Simulation summary

RbScIn2Cl6 in R3 by SevenNet-l3i5 (machine-learned potential) (remark: without LO-TO splitting) → top optical phonon 256 cm⁻¹